DFT results

compound, symmetry, system, theory, result
orthorhombic cesium rhodium fluoride Cs2RhF7, Fmmm, -, r²SCAN, mean atomic volume 19.2 Å³ per atom
tetragonal EuSO4, I41/a, "gap: HSE06, wavelength: 589, thickness: 500", r2SCAN+rVV10, calculated EP at the smallest direct gap 0.00 eV
RbAg4Br5, I-4, -, r2SCAN+rVV10, mean atomic volume 30.4 Å³ per atom
tetragonal cobalt fluoride CoF2, I-42d, -, r2SCAN+U, calculated min. direct gap 3.95 eV
Lu2NbO5(OH), P-1, no spin, r²SCAN, mean atomic volume 11.2 Å³ per atom
BeIn2S4, Pc, no spin, r²SCAN, ρ_calc 3.87 g cm⁻³; atomization energy per atom 3.78 eV/atom
orthorhombic vanadium aluminum boride VAlB3, Cmcm, -, r²SCAN, bulk modulus B 237 GPa
RbKYTaO5, P4/nmm, -, r²SCAN, E_form -2.93 eV/atom